HfMn₂Pt₉ (P4/mmm) by HSE -> electronic density of states near the Fermi level (within about 0.4 eV) 0.460 states/eV per atom, spin polarization P close to the Fermi level 9.50 %, maximum atom-resolved spin moment 4.379 μB
Pt₁₁Al₅ (P2/m) by MS0 -> electronic density of states near the Fermi level (within about 0.4 eV) 0.326 states/eV per atom